Computed values

Bi<sub>3</sub>Rh<sub>3</sub>O<sub>11</sub> (Pmn2<sub>1</sub>) / DFT-r2SCAN / volumetric mass density 8.67 g/cm^3 / energy above the convex hull of competing phases 145 meV per atom / cohesive energy 4.16 eV atom⁻¹ / density of states at the Fermi energy 0.23 per eV per atom
Na<sub>9</sub>Ho<sub>8</sub>F<sub>33</sub> (P1) / DFT-r2SCAN / volumetric mass density 5.40 g/cm^3 / energy above the convex hull of competing phases 35 meV per atom
lanthanum monotelluride (LaTe) (P6<sub>3</sub>/mmc) / r²SCAN+rVV10 / volumetric mass density 6.40 g/cm^3 / energy above the convex hull of competing phases 84 meV per atom / cohesive energy 5.10 eV atom⁻¹ / density of states at the Fermi energy 0.63 per eV per atom; vs experiment: LaTe (cubic, Fm-3m): density 6.68 g/cm³ (theoretical density)
Cu<sub>2</sub>In<sub>6</sub>O<sub>5</sub>Br<sub>5</sub> (Immm) / DFT-r2SCAN / volumetric mass density 5.54 g/cm^3 / energy above the convex hull of competing phases 57 meV per atom / cohesive energy 3.58 eV atom⁻¹ / density of states at the Fermi energy 0.08 per eV per atom
MgIrIn (P4<sub>2</sub>/mnm) / DFT-r2SCAN / volumetric mass density 8.90 g/cm^3 / cohesive energy 4.16 eV atom⁻¹ / density of states at the Fermi energy 0.098 per eV per atom
MgTiVB<sub>2</sub>N<sub>2</sub> (R3m) / DFT-r2SCAN / volumetric mass density 4.59 g/cm^3 / energy above the convex hull of competing phases 140 meV per atom / cohesive energy 5.83 eV atom⁻¹ / density of states at the Fermi energy 0.30 per eV per atom
HfTaWSb (Cmcm) / r²SCAN+rVV10 / volumetric mass density 14.50 g/cm^3 / energy above the convex hull of competing phases 133 meV per atom / cohesive energy 6.80 eV atom⁻¹ / density of states at the Fermi energy 0.31 per eV per atom
lead manganite (PbMnO<sub>3</sub>) (R3m) / r²SCAN+U / volumetric mass density 8.29 g/cm^3 / energy above the convex hull of competing phases 179 meV per atom / density of states at the Fermi energy 0.33 per eV per atom
Ga<sub>4</sub>Al<sub>2</sub>Sb<sub>5</sub>As (P3m1) / r²SCAN+rVV10 / volumetric mass density 5.10 g/cm^3 / energy above the convex hull of competing phases 31 meV per atom / cohesive energy 3.30 eV atom⁻¹
NaAgI<sub>2</sub> (R-3m) / DFT-r2SCAN / volumetric mass density 5.12 g/cm^3 / energy above the convex hull of competing phases 36 meV per atom / cohesive energy 2.48 eV atom⁻¹
FeNi2Pd (P4/mmm) / DFT-r2SCAN / volumetric mass density 9.60 g/cm^3 / energy above the convex hull of competing phases 43 meV per atom / cohesive energy 4.60 eV atom⁻¹ / density of states at the Fermi energy 0.65 per eV per atom
YZrTaN4 (Pnma) / DFT-PBEsol / volumetric mass density 6.90 g/cm^3 / energy above the convex hull of competing phases 80 meV per atom